First-principles data

scalar-relativistic r2SCAN predicts that an isolated pair of neutral P and Sb atoms (lowest electronic state found, head-on collision, by centre-of-mass energy) (remark: not checked against measurements; the basis may hold a barely bound electron too tightly) has a distance of closest approach (at 3000 eV) of 0.3811 Å. scalar-relativistic Hartree-Fock predicts that the isolated neutral O–Mo diatomic system (lowest state identified, atoms colliding head-on, vs. initial relative kinetic energy) (remark: not checked against measurements) has a distance of closest approach (at 1000 eV) of 0.438 Å and a distance of closest approach (at 3000 eV) of 0.2856 Å. scalar-relativistic CCSD(T) predicts that the isolated neutral Rb–Lu diatomic system (lowest state identified, atoms colliding head-on, vs. initial relative kinetic energy) (remark: not checked against measurements) has a distance of closest approach (at 1000 eV) of 0.683 Å and a distance of closest approach (at 3000 eV) of 0.505 Å. scalar-relativistic PBE0 gives the isolated neutral C–N diatomic system (lowest state identified, atoms colliding head-on, vs. initial relative kinetic energy) (remark: not checked against measurements) a distance of closest approach (at 1 eV) of 0.878 Å, a distance of closest approach (at 3 eV) of 0.856 Å, a distance of closest approach (at 10 eV) of 0.798 Å, a distance of closest approach (at 30 eV) of 0.700 Å, a distance of closest approach (at 100 eV) of 0.541 Å and a distance of closest approach (at 300 eV) of 0.3575 Å. scalar-relativistic PBE0 gives the isolated neutral B–Ni diatomic system (lowest state identified, atoms colliding head-on, vs. initial relative kinetic energy) (remark: not checked against measurements) a distance of closest approach (at 1000 eV) of 0.3178 Å and a distance of closest approach (at 3000 eV) of 0.1959 Å. scalar-relativistic Hartree-Fock predicts that the isolated neutral Se–Hf diatomic system (lowest state identified, atoms colliding head-on, vs. initial relative kinetic energy) (remark: not checked against measurements; lacks spin-orbit coupling, which matters here) has a distance of closest approach (at 1 eV) of 1.885 Å, a distance of closest approach (at 3 eV) of 1.816 Å, a distance of closest approach (at 10 eV) of 1.661 Å, a distance of closest approach (at 30 eV) of 1.445 Å, a distance of closest approach (at 100 eV) of 1.154 Å and a distance of closest approach (at 300 eV) of 0.906 Å. scalar-relativistic MP2 gives the isolated neutral S–Ga diatomic system (lowest state identified, atoms colliding head-on, vs. initial relative kinetic energy) (remark: not checked against measurements) a distance of closest approach (at 1 eV) of 1.579 Å, a distance of closest approach (at 3 eV) of 1.520 Å, a distance of closest approach (at 10 eV) of 1.385 Å, a distance of closest approach (at 30 eV) of 1.188 Å, a distance of closest approach (at 100 eV) of 0.921 Å and a distance of closest approach (at 300 eV) of 0.701 Å. scalar-relativistic PBE0 gives the isolated neutral He–Kr diatomic system (lowest state identified, atoms colliding head-on, vs. initial relative kinetic energy) (remark: the same calculation in r2SCAN missed its lab check on noble gases' repulsion below 80 eV) a distance of closest approach (at 1000 eV) of 0.2413 Å and a distance of closest approach (at 3000 eV) of 0.1377 Å. scalar-relativistic CCSD(T) gives the isolated neutral H–Kr diatomic system (lowest state identified, atoms colliding head-on, vs. initial relative kinetic energy) (remark: not checked against measurements) a distance of closest approach (at 1000 eV) of 0.1728 Å and a distance of closest approach (at 3000 eV) of 0.0903 Å. scalar-relativistic r2SCAN gives an isolated pair of neutral Cl and Re atoms (lowest electronic state found, head-on collision, by centre-of-mass energy) (remark: not checked against measurements; lacks spin-orbit coupling, which matters here) a distance of closest approach (at 1 eV) of 1.719 Å, a distance of closest approach (at 3 eV) of 1.657 Å, a distance of closest approach (at 10 eV) of 1.518 Å, a distance of closest approach (at 30 eV) of 1.316 Å and a distance of closest approach (at 100 eV) of 1.059 Å. scalar-relativistic r2SCAN gives the isolated neutral Sc–Hg diatomic system (lowest state identified, atoms colliding head-on, vs. initial relative kinetic energy) (remark: not checked against measurements) a distance of closest approach (at 1000 eV) of 0.642 Å and a distance of closest approach (at 3000 eV) of 0.4547 Å. scalar-relativistic ωB97M-V predicts that an isolated pair of neutral Br and Ba atoms (lowest electronic state found, head-on collision, by centre-of-mass energy) (remark: not checked against measurements) has a distance of closest approach (at 1000 eV) of 0.691 Å and a distance of closest approach (at 3000 eV) of 0.4852 Å. scalar-relativistic r2SCAN predicts that the isolated neutral Sc–Lu diatomic system (lowest state identified, atoms colliding head-on, vs. initial relative kinetic energy) (remark: not checked against measurements) has a distance of closest approach (at 1 eV) of 1.989 Å, a distance of closest approach (at 3 eV) of 1.824 Å, a distance of closest approach (at 10 eV) of 1.584 Å, a distance of closest approach (at 30 eV) of 1.335 Å, a distance of closest approach (at 100 eV) of 1.061 Å and a distance of closest approach (at 300 eV) of 0.832 Å. scalar-relativistic CCSD(T) gives the isolated neutral P–Bi diatomic system (lowest state identified, atoms colliding head-on, vs. initial relative kinetic energy) (remark: not checked against measurements; lacks spin-orbit coupling, which matters here) a distance of closest approach (at 1 eV) of 1.840 Å, a distance of closest approach (at 3 eV) of 1.768 Å, a distance of closest approach (at 10 eV) of 1.614 Å, a distance of closest approach (at 30 eV) of 1.397 Å and a distance of closest approach (at 100 eV) of 1.105 Å. scalar-relativistic MP2 predicts that the isolated neutral Br–Pt diatomic system (lowest state identified, atoms colliding head-on, vs. initial relative kinetic energy) (remark: not checked against measurements; lacks spin-orbit coupling, which matters here) has a distance of closest approach (at 1 eV) of 1.788 Å, a distance of closest approach (at 3 eV) of 1.722 Å, a distance of closest approach (at 10 eV) of 1.588 Å, a distance of closest approach (at 30 eV) of 1.404 Å and a distance of closest approach (at 100 eV) of 1.163 Å. scalar-relativistic MP2 predicts that an isolated pair of neutral Zn and Nb atoms (lowest electronic state found, head-on collision, by centre-of-mass energy) (remark: not checked against measurements; less sure, as one determinant describes the pair poorly) has a distance of closest approach (at 10 eV) of 1.618 Å.